Simulation summary

Compound; System; Functional; Remark; Result
a-SiO2 (4.1 OH/nm²); "reaction (O)2Ta(NMe2)3* + H2O → (O)2Ta(NMe2)2(OH)* + HNMe2 (co-reactant's ligand exchange; following O-H* + Ta(NMe2)5 → O-Ta(NMe2)4* + HNMe2 and then O-H* + O-Ta(NMe2)4* → (O)2Ta(NMe2)3* + HNMe2; the grafted Ta is bonded to two O of the surface), A_cell = 1.45 nm²"; r2SCAN+rVV10; one patch of a glass that a learned potential made; "slab HOMO energy vs. vacuum after reaction (any gas-phase product removed) -5.81 eV; lowest unoccupied eigenvalue of the final-state slab (E_vac = 0, any gas-phase product removed) -1.96 eV; outward dipole of the supercell after the reaction and removal of any gaseous by-product, minus that of the pre-reaction surface -0.30 e Å"
Si(100)-(2×1), with one OH and one H on each dimer, and every OH on the same side of the row; "reaction O-H* + O-Zr(C5H5)(NMe2)2* → (O)2Zr(C5H5)(NMe2)* + HNMe2 (later ligand exchange; following O-H* + ZrCp(NMe2)3 → O-Zr(C5H5)(NMe2)2* + HNMe2; the grafted Zr is bonded to one O of the surface), 1.18 nm² cell"; r2SCAN+rVV10; its k-points omit Γ, so the gap may be too wide; "energy of the slab's highest occupied state with respect to vacuum prior to reaction -4.41 eV; slab LUMO energy relative to vacuum before the reaction step -2.88 eV"
NH2/NH-terminated β-Si3N4(0001) (6.0 and 6.0 nm⁻², respectively); reaction N-H* + SiH2Me2 → N-SiHMe2* + H2 (first ligand exchange), A_cell = 1.50 nm²; r2SCAN+rVV10; -; "energy of the slab's highest occupied state with respect to vacuum prior to reaction -4.24 eV; slab LUMO energy relative to vacuum before the reaction step -0.54 eV; outward dipole moment of the cell at the transition state relative to the unreacted surface -0.47 e Å"
H-Ge(100) surface (2×1, 1 H on each dimer atom); etch step (*Ge)2(*GeH)GeH + Br(g) → (*Ge)2(*GeH)Ge• + HBr(g) (Br• taking H), A_cell = 1.28 nm²; r2SCAN+rVV10; its k-points omit Γ, so the gap may be too wide; "energy of the highest occupied state of the initial slab, referenced to vacuum -4.92 eV; lowest unoccupied level of the slab relative to the vacuum level before reaction -3.54 eV"
hydroxylated α-phase Al2O3(0001) at 15.3 bridging OH per nm²; "reaction O-H* + (O)2GaMe* → (O)3Ga* + CH4 (later ligand exchange; following O-H* + GaMe3 → O-GaMe2* + CH4 and then O-H* + O-GaMe2* → (O)2GaMe* + CH4; the grafted Ga is bonded to two O and one OH of the surface), A_cell = 1.37 nm²"; r2SCAN+rVV10; -; "energy of the slab's highest occupied state with respect to vacuum prior to reaction -5.63 eV; slab LUMO energy relative to vacuum before the reaction step -0.77 eV; outward dipole moment of the cell at the transition state relative to the unreacted surface 0.13 e Å"